Calculations on Sb on the Sn site in SnSi<sub>6</sub>C (No. 156) (1-in-4 replacement) with r2SCAN yield a N(E) within ~0.4 eV of E<sub>F</sub> of 0.123 states/eV per atom. With LDA, we obtain for Pt on the Ni site (site 2 of 2) in RuNi<sub>4</sub>Si<sub>10</sub> (No. 12) (1-in-12 replacement) a N(E) within ~0.4 eV of E<sub>F</sub> of 0.268 states/eV per atom. Calculations on Si on the As site (site 1 of 4) in In<sub>5</sub>AlN<sub>2</sub>As<sub>4</sub> (No. 156) (1-in-12 replacement) with PBEsol yield a N(E) within ~0.4 eV of E<sub>F</sub> of 0.139 states/eV per atom. Calculations on Nb on the Zr site in Hf<sub>2</sub>ZrFe<sub>9</sub> (No. 166) (1-in-4 replacement) with PBEsol yield a N(E) within ~0.4 eV of E<sub>F</sub> of 1.103 states/eV per atom, a spin polarization around the Fermi energy of -11.06 %, a total spin moment per cell of 49.15 μB and a maximum atom-resolved spin moment of 1.710 μB. With HSE06, we obtain for Pb on the Sb site in Hf<sub>2</sub>GeSb (No. 160) (1-in-13 replacement) a N(E) within ~0.4 eV of E<sub>F</sub> of 0.430 states/eV per atom. With HSE06, we obtain for Sb substituting for P (6-fold site) in MgV6P4 (P-6m2) (1 in 12) a N(E) within ~0.4 eV of E<sub>F</sub> of 0.527 states/eV per atom. With r²SCAN+SOC, we obtain for Ti substituting for Hf in ScHfIrCu (F-43m) (1 in 8) a N(E) within ~0.4 eV of E<sub>F</sub> of 0.605 states/eV per atom. With r²SCAN+SOC, we obtain for Ag<sub>7</sub>Cu<sub>2</sub>In<sub>3</sub> (No. 6) a N(E) within ~0.4 eV of E<sub>F</sub> of 0.283 states/eV per atom. With WC, we obtain for a neutral B-site vacancy (site 1 of 4) in InB<sub>4</sub>N<sub>4</sub>P (No. 160) (simulation box of 40 atoms) a N(E) within ~0.4 eV of E<sub>F</sub> of 0.148 states/eV per atom. Calculations on Hf<sub>4</sub>IrZn<sub>3</sub> (No. 47) with r2SCAN yield a N(E) within ~0.4 eV of E<sub>F</sub> of 0.499 states/eV per atom. Calculations on V12Mo2SiGe (Fm-3) with PBEsol yield a N(E) within ~0.4 eV of E<sub>F</sub> of 0.972 states/eV per atom and a ΔH<sub>mix</sub> relative to V<sub>6</sub>MoSi (Pm-3) and V<sub>6</sub>MoGe (Pm-3) of -0.580 meV atom⁻¹. With PBEsol, we obtain for Si on the Ga site (site 1 of 3) in La<sub>2</sub>Pd<sub>3</sub>InGa<sub>4</sub> (No. 21) (1-in-12 replacement) a N(E) within ~0.4 eV of E<sub>F</sub> of 0.559 states/eV per atom. With vdW-DF3-opt2, we obtain for ZrTiCo<sub>2</sub>Ge<sub>2</sub> (No. 31) a N(E) within ~0.4 eV of E<sub>F</sub> of 0.753 states/eV per atom. With r2SCAN, we obtain for Co on the Pt site in Pt<sub>3</sub>NiSe<sub>8</sub> (No. 166) (1-in-12 replacement) a N(E) within ~0.4 eV of E<sub>F</sub> of 0.221 states/eV per atom. Calculations on a neutral Nb-site vacancy (next to 4 S and 2 Se) in NbMoS<sub>2</sub>Se<sub>2</sub> (No. 44) (simulation box of 24 atoms) with r2SCAN yield a N(E) within ~0.4 eV of E<sub>F</sub> of 0.270 states/eV per atom. Calculations on neutral Ag on the Y site in Mg<sub>3</sub>Y<sub>3</sub>AgCuZn (No. 174) (simulation box of 27 atoms) with r2SCAN yield a N(E) within ~0.4 eV of E<sub>F</sub> of 0.728 states/eV per atom. Calculations on Ga on the Al site (site 2 of 2) in TaCo<sub>4</sub>Al<sub>3</sub> (No. 139) (1-in-12 replacement) with LDA yield a N(E) within ~0.4 eV of E<sub>F</sub> of 0.629 states/eV per atom, a spin polarization around the Fermi energy of 10.66 %, a total spin moment per cell of 7.371 μB and a maximum atom-resolved spin moment of 0.493 μB. Calculations on Li<sub>6</sub>Zn<sub>5</sub>Sn (No. 71) with PBEsol yield a N(E) within ~0.4 eV of E<sub>F</sub> of 0.264 states/eV per atom, a G<sub>Hill</sub> of 27.84 GPa, a VRH-averaged elastic modulus E of 67.54 GPa, a Poisson's ratio (Voigt–Reuss–Hill average) of 0.213, a polycrystalline longitudinal sound velocity of 4.103 km/s and a v<sub>t</sub> (polycrystal) of 2.478 km/s. Calculations on a neutral Ge vacancy (next to 1 Mo, 5 Si and 4 W) in W3MoGe4Si4 (P4mm) (48-atom cell) with HSE06 yield a N(E) within ~0.4 eV of E<sub>F</sub> of 0.213 states/eV per atom. Calculations on TiSiNbGe<sub>3</sub> (No. 5) with HSE12s yield a N(E) within ~0.4 eV of E<sub>F</sub> of 0.272 states/eV per atom. Calculations on Ti<sub>2</sub>NbPd<sub>8</sub> (No. 2) with LDA yield a N(E) within ~0.4 eV of E<sub>F</sub> of 0.595 states/eV per atom. With PBEsol, we obtain for Ir<sub>3</sub>Al<sub>4</sub> (No. 12) a N(E) within ~0.4 eV of E<sub>F</sub> of 0.388 states/eV per atom. Calculations on Fe on the Sc site in CrB-type ScSi (1-in-14 replacement) with PBEsol yield a N(E) within ~0.4 eV of E<sub>F</sub> of 0.550 states/eV per atom, a spin polarization around the Fermi energy of -4.90 %, a total spin moment per cell of 2.322 μB and a maximum atom-resolved spin moment of 2.290 μB. With LDA, we obtain for Bi on the W site in MoPt2-type WPt<sub>2</sub> (1-in-9 replacement) a N(E) within ~0.4 eV of E<sub>F</sub> of 0.543 states/eV per atom.